Zn7Be5Si6O24 [P1, #1] | G0W0 from r2SCAN, before the exciton | calculated QP gap E_g (G₀W₀, no e–h interaction) 6.98 eV
RbBaNbO4 [P2_1/c, #14] | G0W0 from r2SCAN, before the exciton | calculated QP gap E_g (G₀W₀, no e–h interaction) 6.65 eV
SiO2 [Ia-3] | G0W0 from r2SCAN, before the exciton | calculated QP gap E_g (G₀W₀, no e–h interaction) 9.86 eV
GaAlS3 [Pnma, #62] | G0W0 from r2SCAN, before the exciton | calculated QP gap E_g (G₀W₀, no e–h interaction) 4.46 eV
TlTiF5 [Pnma] | G0W0 from r2SCAN, before the exciton | calculated QP gap E_g (G₀W₀, no e–h interaction) 7.17 eV
Li5Mg3GeN5 [P1] | G0W0 from r2SCAN, before the exciton | calculated QP gap E_g (G₀W₀, no e–h interaction) 4.10 eV
Mg3Si4(BF4)6F16 [P-3, #147] | G0W0 from r2SCAN, before the exciton | calculated QP gap E_g (G₀W₀, no e–h interaction) 13.94 eV
LiSnPS [Pca2_1, #29] | G0W0 from r2SCAN, before the exciton | calculated QP gap E_g (G₀W₀, no e–h interaction) 3.02 eV
KHf2V3O12 [R-3c] | G0W0 from r2SCAN, before the exciton | calculated QP gap E_g (G₀W₀, no e–h interaction) 5.19 eV